Compound	Symmetry	System	Functional	Remark	Result
wurtzite BP	-	+1% biaxial strain in the (0001) plane, other dimensions held	PET-OMat-S (machine-learned potential)	-	energy relative to the unstrained cell 3.206 meV/atom; mean in-plane stress, positive in tension 4.297 GPa
monoclinic Ga2Al4As3Sb3	#8	+4.5% shear strain between [100] and [010]	BLYP	-	energy relative to the unstrained cell 6.911 meV/atom; shear stress 1.752 GPa
monoclinic AgCuAl2	#10	+1.2% biaxial strain in the (001) plane	PET-OMAD-S (machine-learned potential)	-	energy relative to the unstrained cell 2.141 meV/atom; mean in-plane stress, positive in tension 1.893 GPa
otavite (CdCO3)	#167	+1.5% biaxial strain in the (0001) plane	CHGNet 0.3.0 (machine-learned potential)	-	energy relative to the unstrained cell 1.917 meV/atom; mean in-plane stress, positive in tension 1.545 GPa
InAs	-	+3.6% shear strain between [001] and [110]	PBE+D3	-	energy relative to the unstrained cell 3.826 meV/atom; shear stress 1.193 GPa
monoclinic Al4N3P	#6	+1% biaxial strain in the (001) plane	DFT (PBE)	-	energy relative to the unstrained cell 2.177 meV/atom; mean in-plane stress, positive in tension 2.768 GPa
rhombohedral InGaPAs	#160	+1.5% uniaxial strain along [11-20]	DFT (PBE)	-	energy relative to the unstrained cell 1.494 meV/atom; uniaxial stress, positive in tension 1.306 GPa
CdI2	-	2D sheet, +2.25% biaxial strain in its plane	SCAN	-	energy relative to the unstrained cell 3.942 meV/atom; mean in-plane stress, positive in tension 0.651 N/m
rhombohedral LaY4N5	#166	-1% biaxial strain in the (0001) plane	PET-MAD-S 1.6 (machine-learned potential)	-	energy relative to the unstrained cell 3.186 meV/atom; mean in-plane stress, positive in tension -3.357 GPa
wurtzite AlAs	P63mc	-0.75% uniaxial strain along [1-100]	GFN1-xTB (tight binding)	-	energy relative to the unstrained cell 0.282 meV/atom; uniaxial stress, positive in tension -0.566 GPa
orthorhombic Y2TaNbO8	#21	-1.2% uniaxial strain along [001]	DFT (PBE)	-	energy relative to the unstrained cell 0.778 meV/atom; uniaxial stress, positive in tension -1.327 GPa
orthorhombic Sn2AsBr	#38	+3% uniaxial strain along [100], other dimensions held	DFT-LDA	-	energy relative to the unstrained cell 4.494 meV/atom; uniaxial stress, positive in tension 1.948 GPa
tetragonal ordered CdSe0.5Te0.5	#115	+3% biaxial strain in the (001) plane, other dimensions held	PET-MAD-S 1.6 (machine-learned potential)	-	energy relative to the unstrained cell 14.71 meV/atom; mean in-plane stress, positive in tension 2.313 GPa
trigonal ZnCdHg2S2Te2	#156	+2% biaxial strain in the (0001) plane	DFT-LDA	-	energy relative to the unstrained cell 5.959 meV/atom; mean in-plane stress, positive in tension 1.783 GPa
SnPtSe4	-	2D sheet, -1.2% uniaxial strain in its plane, at right angles to a shortest lattice vector	DFT-LDA	-	energy relative to the unstrained cell 1.405 meV/atom; uniaxial stress, positive in tension -0.836 N/m
tetragonal TaO2F	#123	-2.4% uniaxial strain along [001]	DFT (PBE)	-	energy relative to the unstrained cell 10.42 meV/atom; uniaxial stress, positive in tension -8.906 GPa
rhombohedral InGaO3	#148	-1.6% biaxial strain in the (0001) plane	MACE-MPA-0 (machine-learned potential)	-	energy relative to the unstrained cell 6.568 meV/atom; mean in-plane stress, positive in tension -5.792 GPa
monoclinic WO3	#14	+1.6% biaxial strain in the (001) plane	PET-OMat-S (machine-learned potential)	doubtful	energy relative to the unstrained cell 9.159 meV/atom; mean in-plane stress, positive in tension 5.465 GPa
hexagonal Sc2GaAlO6	#187	+0.75% biaxial strain in the (10-10) plane	MACE-MPA-0 (machine-learned potential)	-	energy relative to the unstrained cell 1.048 meV/atom; mean in-plane stress, positive in tension 2.024 GPa
orthorhombic Sr2HfTiO6	#38	-0.8% biaxial strain in the (010) plane	SevenNet-0 (machine-learned potential)	-	energy relative to the unstrained cell 1.494 meV/atom; mean in-plane stress, positive in tension -2.255 GPa
trigonal AlBN2	#156	-3% uniaxial strain along [11-20]	PET-MAD-S 1.6 (machine-learned potential)	-	energy relative to the unstrained cell 8.475 meV/atom; uniaxial stress, positive in tension -10.52 GPa
tetragonal Hf4Sn2SiGeO16	#115	+1.6% uniaxial strain along [110], other dimensions held	DFT (PBEsol)	-	energy relative to the unstrained cell 2.202 meV/atom; uniaxial stress, positive in tension 3.935 GPa
polar orthorhombic ZrO2	-	-2.4% uniaxial strain along [100]	DFT (PBEsol)	-	energy relative to the unstrained cell 6.312 meV/atom; uniaxial stress, positive in tension -7.584 GPa
In4PAs2Sb	Pmm2	+2.4% biaxial strain in the (001) plane	GFN1-xTB (tight binding)	-	energy relative to the unstrained cell 4.472 meV/atom; mean in-plane stress, positive in tension 0.981 GPa